First-principles data

AuCu3(11-20) slab (space group R-3m, No. 166), 5.4 Å slab by EAM (force field) -> surface energy per unit area 1.6 J/m²
TiIrO4(0 1 0) slab (space group Cmmm, No. 65), 12.9 Å slab by MACE-MPA-0 (machine-learned potential) -> surface energy per unit area 0.6 J/m²
Ga3P2As (space group I-4m2), (100) surface, 5.8 Å film by PET-MAD-S 1.6 (machine-learned potential) -> surface energy per unit area 0.8 J/m²
HfN(10-10) slab (space group P6_3/mmc, No. 194), 5.4 Å slab by PBEsol -> surface energy per unit area 2.3 J/m²
BCT-ZnO(1 0 0) slab, 5.6 Å slab by PET-OMAD-S (machine-learned potential) -> surface energy per unit area 0.6 J/m²
LaLuO3(11-20) slab (space group P3m1, No. 156), 7.5 Å slab by PBE -> surface energy per unit area 0.9 J/m²
face-centered cubic Pd(0 0 1) slab, 5.9 Å slab by PBE -> surface energy per unit area 1.6 J/m²; vs measured: Pd (fcc, Fm-3m): mean surface energy = 2.1 J/m²
CoRuGeSi(1 1 0) slab (space group P4mm, No. 99), 6.6 Å slab by PBEsol -> surface energy per unit area 1.4 J/m²
CoNiCu (space group Imm2), (010) surface, 7.2 Å film by r²SCAN (remark: doubtful: it includes the strain energy of another functional's geometry) -> surface energy per unit area 2.1 J/m²
hexagonal YPdAl(10-10) slab, 6.2 Å slab by PBE -> surface energy per unit area 1.3 J/m²
LiRh2As(1 1 0) slab (space group Fm-3m, No. 225), 8.3 Å slab by SevenNet-0 (machine-learned potential) -> surface energy per unit area 1.1 J/m²
InGaP2(1 0 0) slab (space group Pmn2_1, No. 31), 8.0 Å slab by PBEsol -> surface energy per unit area 0.6 J/m²
TaMoN(1 0 0) slab (space group P4/nmm, No. 129), 6.2 Å slab by MACE-MPA-0 (machine-learned potential) -> surface energy per unit area 2.6 J/m²
PtPdZn2 (space group Cmcm), (001) surface, 8.1 Å film by PBE (remark: doubtful: it includes the strain energy of another functional's geometry) -> surface energy per unit area 1.3 J/m²
PtPdSi(0 1 0) slab (space group C2/m, No. 12), 5.9 Å slab by MACE-MPA-0 (machine-learned potential) (remark: doubtful) -> surface energy per unit area 1.3 J/m²
rutile-type SiO2(1 1 0) slab, 11.9 Å slab by PBEsol -> surface energy per unit area 1.3 J/m²; vs measured: SiO2 (amorphous): mean surface energy = 0.259 J/m² (296 K, heat of solution)